Simulation summary

When a C atom (in C9H17N2Zr; bonded to H, 2 C and Zr; one of 5 alike) of the adsorbed product of the step O-H* + ZrCp(NMe2)3 → O-Zr(C5H5)(NMe2)2* + HNMe2 on amorphous Ta2O5 with 4.7 OH per nm² (coverage 0.79 per nm²) is calculated with PBEsol ΔSCF on r2SCAN+rVV10 geometries (remark: not checked against measurements; one small patch, and a learned potential made the glass; the surface is metastable, as it has a lower form; the product may have lower forms), the core-level C 1s binding-energy shift relative to C bonded to H, 2 C and Zr in gaseous ZrCp(NMe2)3 is -0.29 eV.
When the band of the O-H stretch of weakly hydrogen-bonded OH bonded to Si (the lower in wavenumber of 2 such; 2 modes per cell) at the reacting site before the step O-SiMe3* + Si2Cl6 → O-Si(SiCl3)Cl2* + SiMe3Cl (earlier: SiMe3(NMe2) binds at O-H and loses NMe2 as HNMe2; SiCl3 = trichlorosilyl) on low-cristobalite SiO₂(101) (single-silanol coverage: 4.9 nm⁻²) (1.6 nm² surface cell) is calculated with r2SCAN+rVV10 (remark: such values missed their lab check in r2SCAN+rVV10), the ν̃_harm of the band's lowest-wavenumber component is 3689 cm^-1 and the harmonic wavenumber of the highest mode in the band is 3697 cm^-1.
We ran GGA-PBEsol on an individual Ag atom on the (110) surface of Al (remark: the same calculation in r2SCAN+rVV10 missed its lab check on metal adatoms) and found that its ΔE_ads from the free atom (negative = exothermic) is -3.200 eV.
When the surface reaction Ta(CH₃O)₄(NH)* → Ta(CH₃O)₃(NH)* + CH₃O* on the N termination of ε-phase TaN(10-11) is calculated with RPBE//rev-vdW-DF2 (remark: the barrier may be too low, as DFT didn't follow the whole path), the E_a from the adsorbed reactant is 0.03 eV.
When an O atom (bonded to 1 In and 2 Ga; 3.13 Å from the defect) at an O vacancy (charge +2; the missing O was bonded to 1 In, 1 Ga and 1 Zn; nearest metals Zn at 1.9 Å, In at 2.2 Å, Zn at 2.5 Å, Ga at 3.1 Å and Zn at 3.4 Å) in non-crystalline InGaZnO₄ formed by cooling at 270 kelvin per picosecond is calculated with r²SCAN (remark: such values missed their lab check; a learned potential made the glass; includes a lasting rearrangement of the glass; the sign means little, as η is near 1), the electric quadrupole coupling constant C_Q of the O-17 nucleus is -2.68 MHz and the EFG tensor asymmetry is 0.94.
When the reaction Ru(C6H6)(chd)* → Ru(cyclo[CCHCHCHCHCH])(chd)* + H* on Ru(10-15) (chd: 1,3-cyclohexadiene) is calculated with r2SCAN+rVV10//rev-vdW-DF2 (remark: the same calculation in rev-vdW-DF2 missed its lab check; an adsorbate's ring lies on the surface, and has nearly left its metal), the E_a from the adsorbed reactant is 0.24 eV.
When the reaction Zr(MeCp)2(CH3)* → Zr(MeCp)(CH3)* + (MeCp)* on Al-terminated D023-ZrAl3(110) is calculated with optB88-vdW//rev-vdW-DF2 (remark: this method puts whole depositions too far uphill), the energy change of the surface reaction, each species adsorbed on its own is -0.29 eV.
We ran r²SCAN on Cr on Zn's site in zinc-blende ZnS in F-43m and found that its Bader charge on Cr for defect charge state q = +2 is 1.45 e, its Bader charge on Cr for defect charge state q = +1 is 1.39 e, its Bader charge on Cr for defect charge state q = 0 is 1.22 e and its Bader charge on Cr for defect charge state q = -1 is 0.90 e.
We ran HSE06 on r2SCAN geometries on an O atom (bonded to 2 In and 1 Zn; to 3 In and 1 Zn without the defect; 3.06 Å from the defect) at an O vacancy with one H 2.5 Å away (charge -1; as H on metal; the missing O was bonded to 3 In and 1 Ga; the metals nearest to the vacant site are Ga at 1.6 Å, In at 2.1 Å, In at 2.2 Å, In at 2.4 Å and In at 3.6 Å) in amorphous In-Ga-Zn oxide (In:Ga:Zn = 10:1:1) (remark: such values missed their lab check; a learned potential made the glass; the structure isn't a minimum in HSE06; metals trap two of the electrons, and in HSE06 such forms are almost never as stable as charge +1) and found that its electric quadrupole coupling constant C_Q of the O-17 nucleus is 1.53 MHz.
When one B atom on free-standing monolayer 1H-MoS₂ with O in place of one S of the upper face (at the saddle point for passage through the sheet) is calculated with r2SCAN+rVV10 (remark: bonds of the sheet break open), the height above the sheet's mid-plane is -0.03 Å, the net atomic charge of B from Bader analysis is 0.96 e, the B magnetic moment integrated in the PAW sphere is 0.02 μB, the nearest-neighbor distance from guest B to sheet O is 1.40 Å, the nearest-neighbor distance from guest B to sheet S is 1.88 Å and the nearest-neighbor distance from guest B to sheet Mo is 2.00 Å.
When a Si atom (in SiH3; bonded to 3 H, and to O of the surface) of the adsorbed product of the step O-H* + SiH3(NiPr2) → O-SiH3* + HNiPr2 on hydroxylated α-Al2O3(0001), with 5.1 terminal OH and 5.1 bridging OH per nm² (coverage 0.73 per nm²) is calculated with PBEsol ΔSCF on r2SCAN+rVV10 geometries (remark: its lab check passed, but had no case like this; the product may have lower forms), the binding energy E_b of the silicon 2p3/2 level with respect to the vacuum level of the surface without adsorbates (calibrated to one measured line) is 106.44 eV.
We ran LAK on r2SCAN geometries on an H atom (of a hydroxyl; nearest O at 0.978 and 2.03 Å; its O has Zn at 1.98 Å (which has 4 O), In at 2.31 Å (5 O), In at 2.49 Å (5 O)) at interstitial H (charge -1; as a hydroxyl; nearest metals Zn at 2.4 Å, In at 2.5 Å, Zn at 2.7 Å, In at 2.9 Å and In at 3.0 Å) in amorphous InGaZnO_x (In/Ga/Zn molar ratio 2/1/2) (remark: such values missed their lab check, which had only other elements; a learned potential made the glass; it may ionize in a larger cell; metals trap two of the electrons, and in HSE06 such forms are almost never as stable as charge +1) and found that its ²H quadrupole coupling constant C_Q is 0.263 MHz and its EFG tensor asymmetry is 0.01.
When the gas-phase protolysis Ru(MeCp)2 + HCl → Ru(MeCp)Cl + MeCpH (MeCpH: 1-methylcyclopentadiene) is calculated with ωB97X-D3(BJ), the distance between the Ru and C atoms of the reacting bond in the first reactant is 2.16 Å, the Mayer bond order of the reacting Ru-C bond in the first reactant is 2.42, the Hirshfeld charge of Ru in the first reactant is 0.30 e, the d(H–Cl) of the reacting bond in the second reactant is 1.28 Å and the H–Cl Mayer bond order in the second reactant (reacting bond) is 0.99.
We ran r²SCAN on O at an interstitial site in amorphous Ga-Zn oxide (Ga:Zn = 1:2 at. ratio) (site whose relaxed q = 0 state is a peroxy group, bonds in Å: first O to Ga 1.86 and Zn 2.09, second O to Zn 1.91 and 2.12) (remark: a learned potential made the glass; not checked against measurements, and a related check on crystals missed; the RPA puts such levels lower in energy; one site in one model) and found that its (0/2−) defect level below the bottom of the conduction band is 1.18 eV.
When the aqueous cleavage of the Si-Si bond of SiH₃-SiH₃ (a cluster model of silicon) by F⁻ (without additional explicit water molecules, etchant 1 mol L⁻¹, associative route) is calculated with ωB97M-V/C-PCM//B3LYP-D4 (remark: this method missed its lab check; rough, as its top isn't a saddle; with so few waters the barrier may be far off), the Gibbs energy of activation at 25 °C taken as the largest increase from the reactants or any preceding minimum is 35.9 kJ/mol and the log10 of the reaction rate per bond in 1/s from the Eyring equation at 25 °C with 1 M etchant is 6.5.
We ran r2SCAN+rVV10 on Ca/Hf co-doped BaTiO₃ perovskite (4 Ca replacing Ba and 4 Hf replacing Ti per 8 f.u.) (single SQS, relaxed to zero stress) (remark: not checked against measurements; the perovskite cell's tilts and polarity may come from its cation order) and found that its relative energy ΔE referenced to 0.5 perovskite BaTiO₃ and 0.5 perovskite CaHfO₃ is 194.9 meV per formula unit.